Relaxed structures from a DFT study of Al on Si's site next to interstitial O in SiC (P63mc)

They can include metastable forms and reference structures, such as a clean host or a free molecule. Learned potentials proposed many of the starting structures, and made any amorphous part.

A periodic cell (AlC200OSi199, charge -1), relaxed in HSE06:
401
Lattice="15.3642 0 0 -7.6821 13.3058 0 0 0 20.1129" pbc="T T T"
Si -0.001 0.003 -0.001
Si 3.073 0.004 0
Si 6.147 0.003 -0.001
Si 9.22 0.003 0
Si 12.29 0.003 0
Si -1.538 2.664 -0.001
Si 1.536 2.664 -0.001
Si 4.61 2.664 -0.001
Si 7.684 2.664 -0.001
Si 10.755 2.666 0
Si 3.073 5.324 -0.001
Si 1.537 7.984 -0.001
Si 4.609 7.984 -0.001
Si 0.001 10.647 -0.001
Si 3.073 10.645 0
Si 6.144 10.647 -0.001
C -0.002 0.006 1.884
C 3.073 0.007 1.886
C 6.147 0.006 1.884
C 9.22 0.004 1.886
C 12.289 0.004 1.886
C -1.539 2.667 1.886
C 1.536 2.667 1.885
C 4.61 2.667 1.885
C 7.685 2.667 1.886
C 10.755 2.673 1.889
C -3.069 5.337 1.873
C 0 5.328 1.883
C 3.073 5.326 1.885
C 6.146 5.328 1.883
C 9.215 5.337 1.873
C -4.609 7.998 1.872
C -1.533 7.994 1.877
C 1.537 7.987 1.885
C 4.609 7.987 1.885
C 7.679 7.994 1.877
C 3.073 10.646 1.886
C -6.147 10.654 1.881
C -3.072 10.654 1.881
C 0.002 10.651 1.884
C 6.143 10.651 1.884
Si -0.002 1.78 2.515
Si 3.073 1.781 2.515
Si 6.147 1.78 2.515
Si 9.22 1.777 2.518
Si 12.29 1.777 2.518
Si -1.539 4.444 2.511
Si 1.535 4.441 2.515
Si 4.61 4.44 2.515
Si 7.684 4.444 2.511
Si 10.755 4.462 2.496
Si -3.072 7.115 2.501
Si -0.001 7.102 2.513
Si 3.073 7.1 2.516
Si 6.147 7.102 2.513
Si 9.218 7.115 2.501
Si -4.609 9.77 2.509
Si -1.536 9.767 2.509
Si 1.536 9.761 2.516
Si 4.609 9.761 2.516
Si 7.682 9.767 2.509
Si -6.147 12.428 2.515
Si -3.071 12.428 2.515
Si 0.001 12.425 2.516
Si 3.073 12.42 2.516
Si 6.145 12.425 2.516
C -0.004 1.783 4.403
C 3.073 1.783 4.405
C 6.15 1.783 4.403
C 9.226 1.775 4.414
C 12.283 1.775 4.414
C -1.542 4.447 4.401
C 1.534 4.442 4.405
C 4.612 4.442 4.405
C 7.688 4.447 4.401
C 10.755 4.492 4.375
C -3.071 7.133 4.384
C -0.003 7.104 4.404
C 3.073 7.099 4.407
C 6.148 7.104 4.404
C 9.217 7.133 4.384
C -4.609 9.781 4.398
C -1.537 9.773 4.397
C 1.535 9.758 4.408
C 4.61 9.758 4.408
C 7.683 9.773 4.397
C -6.149 12.433 4.406
C -3.07 12.433 4.406
C 0.003 12.425 4.405
C 3.073 12.411 4.406
C 6.143 12.425 4.405
Si -0.007 0.011 5.033
Si 3.073 0.011 5.029
Si 6.152 0.011 5.033
Si 1.533 2.667 5.028
Si 4.612 2.667 5.028
Si 7.689 2.669 5.028
Si 10.755 2.721 4.977
Si 13.821 2.669 5.028
Si -0.004 5.329 5.029
Si 3.073 5.324 5.029
Si 6.15 5.329 5.029
Si -3.066 5.37 5.01
Si 9.212 5.37 5.01
Si -4.609 8.011 5.018
Si -1.535 8.004 5.023
Si 1.535 7.984 5.031
Si 4.611 7.984 5.031
Si 7.681 8.004 5.023
Si -0.002 10.649 5.025
Si 3.073 10.638 5.036
Si 6.148 10.649 5.025
Si -6.147 10.661 5.026
Si -3.072 10.661 5.026
Si 1.545 13.297 5.036
Si 4.6 13.297 5.036
C 10.755 3.088 6.795
C 3.073 0.011 6.914
C 6.161 0.012 6.918
C 15.349 0.012 6.918
C 1.533 2.664 6.911
C 4.613 2.664 6.911
C 7.702 2.669 6.903
C 13.808 2.669 6.903
C -0.002 5.328 6.913
C 3.073 5.319 6.913
C 6.148 5.328 6.913
C -3.034 5.458 6.878
C 9.179 5.458 6.878
C -4.609 8.029 6.903
C -1.527 8.02 6.905
C 1.534 7.975 6.916
C 4.612 7.975 6.916
C 7.673 8.02 6.905
C -0.018 10.623 6.908
C 3.073 10.617 6.926
C 6.164 10.623 6.908
C -6.147 10.665 6.911
C -3.072 10.665 6.911
C 1.516 13.217 6.915
C 4.63 13.217 6.915
Si 1.529 0.891 7.545
Si 4.617 0.891 7.545
Si -0.008 3.547 7.545
Si 3.073 3.545 7.544
Si 6.153 3.547 7.545
Si 9.151 3.725 7.514
Si 12.359 3.725 7.514
Si 1.536 6.202 7.545
Si 4.609 6.202 7.545
Si -1.515 6.266 7.542
Si 7.66 6.266 7.542
Si 10.755 6.263 7.532
Si -3.069 8.894 7.54
Si -0.002 8.868 7.547
Si 6.148 8.868 7.547
Si 9.215 8.894 7.54
Si -4.609 11.544 7.543
Si -1.534 11.539 7.546
Si 7.68 11.539 7.546
Si 7.715 0.888 7.561
Si 13.795 0.888 7.561
Si 3.073 8.847 7.55
Si 1.503 11.461 7.557
Si 4.642 11.461 7.557
Si 10.755 0.457 7.733
O 10.755 2.053 7.736
C 1.534 0.882 9.436
C 4.612 0.882 9.436
C 7.701 0.871 9.449
C 13.809 0.871 9.449
C 0.013 3.538 9.433
C 3.073 3.54 9.434
C 6.133 3.538 9.433
C 9.141 3.61 9.364
C 12.369 3.61 9.364
C -1.529 6.227 9.433
C 1.537 6.198 9.435
C 4.609 6.198 9.435
C 7.675 6.227 9.433
C 10.755 6.219 9.423
C -0.007 8.849 9.438
C 3.073 8.844 9.44
C 6.153 8.849 9.438
C -3.073 8.875 9.433
C 9.218 8.875 9.433
C -4.609 11.532 9.435
C -1.538 11.525 9.438
C 1.503 11.456 9.448
C 4.642 11.456 9.448
C 7.683 11.525 9.438
C 10.755 0.57 9.555
Al 10.755 2.566 9.895
Si 7.699 2.672 10.034
Si 13.811 2.672 10.034
Si -3.068 5.316 10.039
Si 9.214 5.316 10.039
Si 1.537 2.657 10.055
Si 4.609 2.657 10.055
Si -0.006 5.315 10.051
Si 3.073 5.313 10.055
Si 6.152 5.315 10.051
Si -4.609 7.982 10.051
Si -1.54 7.978 10.059
Si 1.533 7.968 10.058
Si 4.613 7.968 10.058
Si 7.686 7.978 10.059
Si -6.144 10.644 10.057
Si -3.075 10.644 10.057
Si -0.019 10.608 10.068
Si 3.073 10.616 10.063
Si 6.165 10.608 10.068
Si 1.512 13.213 10.121
Si 4.633 13.213 10.121
Si -4.609 13.304 10.056
Si -1.529 13.303 10.058
Si 7.674 13.303 10.058
C 1.536 2.655 11.943
C 4.61 2.655 11.943
C 7.688 2.654 11.932
C 13.822 2.654 11.932
C -0.003 5.315 11.94
C 3.073 5.315 11.942
C 6.148 5.315 11.94
C 9.222 5.315 11.933
C 12.288 5.315 11.933
C -1.542 7.976 11.946
C 1.534 7.973 11.945
C 4.612 7.973 11.945
C 7.687 7.976 11.946
C 10.755 7.979 11.94
C -6.144 10.64 11.945
C -3.075 10.64 11.945
C -4.609 13.302 11.943
C -1.538 13.298 11.947
C 7.683 13.298 11.947
C 10.755 2.633 11.963
C -0.01 10.629 11.955
C 3.073 10.63 11.95
C 6.156 10.629 11.955
C 1.515 13.273 11.991
C 4.631 13.273 11.991
Si 10.755 4.393 12.546
Si -0.009 1.771 12.564
Si 3.073 1.771 12.57
Si 6.155 1.771 12.564
Si 9.235 1.769 12.563
Si 12.274 1.769 12.563
Si -1.545 4.424 12.561
Si 1.533 4.429 12.567
Si 4.612 4.429 12.567
Si 7.691 4.424 12.561
Si -3.078 7.081 12.565
Si -0.005 7.087 12.569
Si 3.073 7.088 12.57
Si 6.15 7.087 12.569
Si 9.223 7.081 12.565
Si -1.543 9.746 12.577
Si 1.533 9.748 12.575
Si 4.613 9.748 12.575
Si 7.689 9.746 12.577
Si -4.609 9.751 12.57
Si -6.145 12.416 12.571
Si -3.074 12.416 12.571
Si -0.012 12.403 12.595
Si 3.073 12.405 12.587
Si 6.158 12.403 12.595
C 0 1.769 14.462
C 3.073 1.771 14.464
C 6.146 1.769 14.462
C 9.212 1.763 14.469
C 12.298 1.763 14.469
C -1.538 4.429 14.459
C 1.536 4.431 14.462
C 4.61 4.431 14.462
C 7.684 4.429 14.459
C 10.755 4.431 14.457
C -3.074 7.09 14.461
C -0.002 7.091 14.463
C 3.073 7.091 14.463
C 6.147 7.091 14.463
C 9.22 7.09 14.461
C -4.609 9.753 14.464
C -1.54 9.751 14.469
C 1.535 9.751 14.469
C 4.611 9.751 14.469
C 7.686 9.751 14.469
C -6.144 12.415 14.465
C -3.075 12.415 14.465
C -0.009 12.407 14.482
C 3.073 12.409 14.478
C 6.155 12.407 14.482
Si 1.535 2.657 15.081
Si 4.611 2.657 15.081
Si 7.685 2.654 15.081
Si 10.755 2.654 15.071
Si 13.825 2.654 15.081
Si -0.004 5.315 15.079
Si 3.073 5.317 15.081
Si 6.149 5.315 15.079
Si 9.223 5.314 15.076
Si 12.286 5.314 15.076
Si -1.54 7.976 15.082
Si 1.535 7.977 15.083
Si 4.611 7.977 15.083
Si 7.685 7.976 15.082
Si 10.755 7.977 15.079
Si -6.144 10.641 15.084
Si -3.075 10.641 15.084
Si -0.004 10.636 15.091
Si 3.073 10.638 15.089
Si 6.149 10.636 15.091
Si -7.679 13.303 15.088
Si -4.609 13.303 15.084
Si -1.539 13.303 15.088
Si 1.533 13.301 15.087
Si 4.613 13.301 15.087
C 0.002 0 16.975
C 3.073 0 16.972
C 6.144 0 16.975
C -1.536 2.66 16.971
C 1.536 2.66 16.97
C 4.609 2.66 16.97
C 7.681 2.66 16.971
C 10.755 2.659 16.968
C -3.073 5.32 16.967
C 0 5.32 16.968
C 3.073 5.32 16.969
C 6.146 5.32 16.968
C 9.218 5.32 16.967
C -4.609 7.983 16.967
C -1.536 7.981 16.969
C 1.536 7.98 16.971
C 4.609 7.98 16.971
C 7.682 7.981 16.969
C -6.145 10.645 16.971
C -3.073 10.645 16.971
C 0 10.641 16.976
C 3.073 10.64 16.976
C 6.146 10.641 16.976
C 1.536 13.302 16.976
C 4.61 13.302 16.976
Si 1.537 0.888 17.6
Si 4.609 0.888 17.6
Si 7.683 0.887 17.6
Si 10.755 0.887 17.598
Si 13.827 0.887 17.6
Si -0.001 3.547 17.598
Si 3.073 3.547 17.597
Si 6.147 3.547 17.598
Si 9.22 3.546 17.595
Si 12.29 3.546 17.595
Si -1.537 6.207 17.594
Si 1.536 6.207 17.597
Si 4.61 6.207 17.597
Si 7.682 6.207 17.594
Si 10.755 6.208 17.592
Si -3.073 8.87 17.595
Si 0 8.868 17.599
Si 3.073 8.867 17.6
Si 6.145 8.868 17.599
Si 9.218 8.87 17.595
Si -4.609 11.532 17.598
Si -1.536 11.532 17.599
Si 1.537 11.53 17.601
Si 4.609 11.53 17.601
Si 7.682 11.532 17.599
C 1.536 0.89 19.492
C 4.609 0.89 19.492
C 7.683 0.89 19.493
C 10.755 0.891 19.493
C 13.827 0.89 19.493
C 3.073 3.55 19.49
C 0 3.55 19.491
C 6.146 3.55 19.491
C 9.219 3.552 19.489
C 12.291 3.552 19.489
C -1.534 6.213 19.485
C 1.537 6.21 19.49
C 4.609 6.21 19.49
C 7.68 6.213 19.485
C 10.755 6.214 19.484
C -3.071 8.875 19.486
C 0.002 8.873 19.49
C 3.073 8.871 19.492
C 6.143 8.873 19.49
C 9.217 8.875 19.486
C -4.609 11.536 19.49
C -1.535 11.535 19.491
C 1.538 11.533 19.493
C 4.608 11.533 19.493
C 7.681 11.535 19.491
Si -3.071 5.328 20.103
Si 0 5.325 20.11
Si 6.146 5.325 20.11
Si 9.217 5.328 20.103
Si -4.609 7.99 20.103
Si -1.535 7.987 20.106
Si 7.68 7.987 20.106
Si -6.146 10.649 20.109
Si -3.072 10.649 20.109

A periodic cell (AlC200OSi199, charge +1), relaxed in DD-r2SCAN (15.1% exact exchange):
401
Lattice="15.3472 0 0 -7.6736 13.2911 0 0 0 20.0951" pbc="T T T"
Si 6.139 0 -0.001
Si 4.604 2.657 0.001
Si 7.673 2.657 0.001
Si -3.069 5.317 0
Si -0.001 5.317 0
Si 3.069 5.315 -0.001
Si 6.139 5.314 -0.001
Si 9.208 5.315 -0.001
Si -4.603 7.976 -0.001
Si -1.535 7.975 0.002
Si 1.533 7.976 -0.001
Si -3.069 10.635 -0.001
Si -0.001 10.635 -0.001
C 0.005 0.011 1.869
C 3.071 0.005 1.881
C 6.139 0.004 1.883
C 9.207 0.005 1.881
C 12.272 0.011 1.869
C -1.535 2.666 1.877
C 1.537 2.665 1.88
C 4.605 2.662 1.885
C 7.673 2.662 1.885
C 10.74 2.665 1.88
C -3.07 5.321 1.884
C 0 5.321 1.884
C 3.07 5.32 1.883
C 6.139 5.318 1.883
C 9.207 5.32 1.883
C -4.603 7.979 1.882
C -1.535 7.978 1.886
C 1.533 7.979 1.882
C 4.603 7.978 1.879
C 7.674 7.978 1.879
C -6.136 10.639 1.876
C -3.069 10.637 1.883
C -0.001 10.637 1.883
C 3.066 10.639 1.876
C 6.139 10.643 1.874
Si 0.001 1.783 2.501
Si 3.069 1.777 2.509
Si 6.139 1.775 2.512
Si 9.208 1.777 2.509
Si 12.276 1.783 2.501
Si -1.535 4.437 2.509
Si 1.535 4.436 2.509
Si 4.604 4.433 2.51
Si 7.673 4.433 2.51
Si 10.743 4.436 2.509
Si -3.069 7.093 2.511
Si -0.001 7.093 2.511
Si 3.066 7.092 2.502
Si 6.139 7.091 2.499
Si 9.211 7.092 2.502
Si -4.603 9.752 2.506
Si -1.535 9.751 2.511
Si 1.533 9.752 2.506
Si 4.601 9.755 2.492
Si 7.677 9.755 2.492
Si -6.138 12.412 2.503
Si -3.069 12.41 2.51
Si -0.001 12.41 2.51
Si 3.068 12.412 2.503
Si 6.139 12.427 2.48
C 0.002 1.793 4.39
C 3.069 1.78 4.401
C 6.139 1.778 4.403
C 9.208 1.78 4.401
C 12.275 1.793 4.39
C -1.535 4.443 4.4
C 1.536 4.442 4.4
C 4.604 4.437 4.404
C 7.673 4.437 4.404
C 10.741 4.442 4.4
C -3.07 7.097 4.404
C 0 7.097 4.404
C 3.065 7.095 4.395
C 6.139 7.094 4.392
C 9.212 7.095 4.395
C -4.603 9.753 4.397
C -1.535 9.753 4.401
C 1.533 9.753 4.397
C 4.604 9.76 4.381
C 7.674 9.76 4.381
C -6.14 12.414 4.394
C -3.07 12.411 4.401
C 0 12.411 4.401
C 3.07 12.414 4.394
C 6.139 12.45 4.357
Si 6.139 10.692 4.938
Si 0.003 0.026 5.001
Si 3.07 0.007 5.019
Si 6.139 0.004 5.021
Si 9.208 0.007 5.019
Si 12.275 0.026 5.001
Si -1.535 2.672 5.015
Si 1.536 2.671 5.017
Si 4.604 2.662 5.021
Si 7.673 2.662 5.021
Si 10.741 2.671 5.017
Si -3.07 5.326 5.021
Si 0 5.326 5.021
Si 3.069 5.323 5.019
Si 6.139 5.32 5.018
Si 9.208 5.323 5.019
Si -4.602 7.984 5.021
Si -1.535 7.982 5.022
Si 1.532 7.984 5.021
Si 4.595 7.98 4.98
Si 7.682 7.98 4.98
Si -6.135 10.641 5.008
Si -3.069 10.639 5.02
Si -0.001 10.639 5.02
Si 3.065 10.641 5.008
C 6.139 10.73 6.797
C 0.004 0.035 6.88
C 3.069 0.006 6.905
C 6.139 0.004 6.907
C 9.208 0.006 6.905
C 12.273 0.035 6.88
C -1.535 2.675 6.9
C 1.538 2.676 6.901
C 4.604 2.664 6.908
C 7.673 2.664 6.908
C 10.739 2.676 6.901
C -3.071 5.327 6.907
C 0.001 5.327 6.907
C 3.075 5.332 6.908
C 6.139 5.324 6.913
C 9.203 5.332 6.908
C -1.535 7.981 6.908
C 1.542 7.983 6.911
C 4.612 7.992 6.89
C 7.665 7.992 6.89
C 10.735 7.983 6.911
C -6.134 10.638 6.894
C -3.069 10.637 6.905
C -0.001 10.637 6.905
C 3.064 10.638 6.894
Si 6.139 8.961 7.209
Si 1.54 0.906 7.527
Si 4.605 0.889 7.534
Si 7.673 0.889 7.534
Si 10.737 0.906 7.527
Si 13.812 0.904 7.521
Si 6.139 3.543 7.537
Si 0.001 3.555 7.532
Si 3.072 3.553 7.533
Si 9.206 3.553 7.533
Si 12.277 3.555 7.532
Si -1.535 6.209 7.535
Si 1.534 6.21 7.536
Si 4.609 6.208 7.53
Si 7.668 6.208 7.53
Si 10.743 6.21 7.536
Si -3.07 8.867 7.535
Si 0 8.867 7.535
Si 3.074 8.874 7.534
Si 9.203 8.874 7.534
Si -4.6 11.525 7.534
Si -1.535 11.522 7.535
Si 1.53 11.525 7.534
Si 4.577 11.565 7.502
Si 7.701 11.565 7.502
O 6.139 9.373 8.887
C 1.554 0.917 9.418
C 4.606 0.882 9.425
C 7.671 0.882 9.425
C 10.723 0.917 9.418
C 13.812 0.895 9.414
C 0.001 3.549 9.424
C 3.071 3.54 9.425
C 6.139 3.53 9.429
C 9.206 3.54 9.425
C 12.277 3.549 9.424
C -1.535 6.205 9.427
C 1.533 6.202 9.43
C 4.594 6.152 9.433
C 7.683 6.152 9.433
C 10.744 6.202 9.43
C -3.069 8.861 9.427
C -0.001 8.861 9.427
C 3.086 8.855 9.438
C 9.192 8.855 9.438
C -4.59 11.513 9.425
C -1.535 11.517 9.426
C 1.52 11.513 9.425
C 4.498 11.603 9.362
C 7.779 11.603 9.362
C 6.139 8.427 9.793
Si 0.03 0.035 10.026
Si 3.071 -0.001 10.043
Si 9.206 -0.001 10.043
Si 12.247 0.035 10.026
Si -1.535 2.662 10.043
Si 1.535 2.665 10.048
Si 10.742 2.665 10.048
Si -3.064 10.634 10.05
Si -0.006 10.634 10.05
Si -6.137 10.653 10.043
Si 3.067 10.653 10.043
Al 6.139 10.914 10.038
Si -1.535 13.287 10.047
Si 4.602 2.647 10.051
Si 7.676 2.647 10.051
Si -3.064 5.315 10.051
Si -0.006 5.315 10.051
Si 3.039 5.284 10.061
Si 6.139 5.28 10.068
Si 9.238 5.284 10.061
Si -4.588 7.971 10.057
Si -1.535 7.973 10.051
Si 1.518 7.971 10.057
Si 4.436 7.835 10.198
Si 7.841 7.835 10.198
C 1.531 2.648 11.932
C 4.602 2.648 11.933
C 7.675 2.648 11.933
C 10.747 2.648 11.932
C 13.812 2.651 11.928
C -0.002 5.31 11.935
C 3.059 5.299 11.944
C 6.139 5.3 11.945
C 9.218 5.299 11.944
C 12.28 5.31 11.935
C -1.535 7.97 11.933
C 1.53 7.964 11.941
C 10.747 7.964 11.941
C -3.069 10.626 11.933
C -0.001 10.626 11.933
C 3.071 10.622 11.929
C 9.206 10.622 11.929
C -4.606 13.283 11.928
C -1.535 13.284 11.931
C 1.536 13.283 11.928
C 4.605 13.278 11.919
C 7.672 13.278 11.919
C 4.568 7.926 12.031
C 7.709 7.926 12.031
C 6.139 10.561 11.968
Si -0.004 1.76 12.558
Si 3.066 1.762 12.562
Si 6.139 1.762 12.563
Si 9.212 1.762 12.562
Si 12.282 1.76 12.558
Si -1.535 4.421 12.563
Si 1.523 4.413 12.57
Si 4.597 4.412 12.573
Si 7.68 4.412 12.573
Si 10.754 4.413 12.57
Si -3.062 7.081 12.568
Si -0.008 7.081 12.568
Si 3.029 7.053 12.619
Si 6.139 7.051 12.613
Si 9.249 7.053 12.619
Si -4.602 9.742 12.565
Si -1.535 9.742 12.565
Si 1.532 9.742 12.565
Si 4.59 9.729 12.584
Si 7.687 9.729 12.584
Si -6.14 12.396 12.558
Si -3.07 12.399 12.561
Si 0 12.399 12.561
Si 3.07 12.396 12.558
Si 6.139 12.387 12.554
C -0.002 1.761 14.447
C 12.279 1.761 14.447
C -6.139 12.395 14.448
C -3.07 12.399 14.45
C 0 12.399 14.45
C 3.069 12.395 14.448
C 6.139 12.39 14.444
C 3.068 1.764 14.45
C 6.139 1.766 14.451
C 9.209 1.764 14.45
C -1.535 4.422 14.451
C 1.53 4.419 14.456
C 4.601 4.422 14.459
C 7.676 4.422 14.459
C 10.747 4.419 14.456
C -3.067 7.081 14.456
C -0.003 7.081 14.456
C 3.054 7.071 14.487
C 6.139 7.074 14.482
C 9.224 7.071 14.487
C -4.603 9.738 14.454
C -1.535 9.741 14.453
C 1.533 9.738 14.454
C 4.597 9.732 14.467
C 7.68 9.732 14.467
Si 1.532 2.647 15.073
Si 4.603 2.648 15.076
Si 7.675 2.648 15.076
Si 10.745 2.647 15.073
Si 13.812 2.649 15.071
Si -0.003 5.309 15.077
Si 3.063 5.299 15.09
Si 6.139 5.3 15.089
Si 9.215 5.299 15.09
Si 12.28 5.309 15.077
Si -4.594 7.969 15.088
Si -1.535 7.97 15.078
Si 1.524 7.969 15.088
Si 4.596 7.963 15.092
Si 7.681 7.963 15.092
Si -6.135 10.626 15.079
Si -3.068 10.628 15.074
Si -0.002 10.628 15.074
Si 3.065 10.626 15.079
Si 6.139 10.619 15.076
Si -4.604 13.283 15.071
Si -1.535 13.284 15.072
Si 1.534 13.283 15.071
Si 4.603 13.281 15.068
Si 7.674 13.281 15.068
C 1.534 2.653 16.955
C 4.604 2.652 16.958
C 7.674 2.652 16.958
C 10.744 2.653 16.955
C 13.812 2.654 16.953
C -0.001 5.313 16.958
C 3.068 5.307 16.967
C 6.139 5.308 16.966
C 9.21 5.307 16.967
C 12.278 5.313 16.958
C -4.6 7.972 16.965
C -1.535 7.972 16.959
C 1.53 7.972 16.965
C 4.602 7.968 16.967
C 7.675 7.968 16.967
C -6.137 10.629 16.959
C -3.069 10.63 16.956
C -0.001 10.63 16.956
C 3.067 10.629 16.959
C 6.139 10.627 16.956
C -4.604 13.286 16.953
C -1.535 13.287 16.955
C 1.534 13.286 16.953
C 4.605 13.285 16.951
C 7.673 13.285 16.951
Si 1.535 0.882 17.581
Si 4.604 0.881 17.584
Si 7.673 0.881 17.584
Si 10.742 0.882 17.581
Si 13.812 0.882 17.579
Si -0.001 3.54 17.584
Si 3.068 3.536 17.588
Si 6.139 3.536 17.589
Si 9.209 3.536 17.588
Si 12.278 3.54 17.584
Si -1.535 6.2 17.587
Si 1.532 6.198 17.59
Si 4.603 6.195 17.592
Si 7.674 6.195 17.592
Si 10.745 6.198 17.59
Si -3.067 8.86 17.59
Si -0.003 8.86 17.59
Si 3.066 8.858 17.589
Si 6.139 8.856 17.588
Si 9.211 8.858 17.589
Si -4.603 11.517 17.585
Si -1.535 11.517 17.585
Si 1.533 11.517 17.585
Si 4.603 11.515 17.582
Si 7.674 11.515 17.582
C 1.537 0.887 19.468
C 4.605 0.886 19.473
C 7.673 0.886 19.473
C 10.741 0.887 19.468
C 13.812 0.887 19.467
C 0 3.545 19.472
C 3.07 3.543 19.476
C 6.139 3.542 19.477
C 9.207 3.543 19.476
C 12.277 3.545 19.472
C -1.535 6.203 19.476
C 1.534 6.202 19.477
C 4.604 6.201 19.478
C 7.673 6.201 19.478
C 10.743 6.202 19.477
C -3.068 8.862 19.477
C -0.002 8.862 19.477
C 3.068 8.861 19.476
C 6.139 8.861 19.475
C 9.209 8.861 19.476
C -4.602 11.52 19.473
C -1.535 11.52 19.474
C 1.533 11.52 19.473
C 4.603 11.52 19.469
C 7.674 11.52 19.469
Si 0.002 0.004 20.084
Si 3.07 0.001 20.092
Si 9.207 0.001 20.092
Si 12.275 0.004 20.084
Si -1.535 2.66 20.089
Si 1.535 2.659 20.092
Si 10.742 2.659 20.092
Si 4.603 7.975 20.091
Si 7.674 7.975 20.091
Si -6.137 10.636 20.089
Si 3.067 10.636 20.089
Si 6.139 10.636 20.086
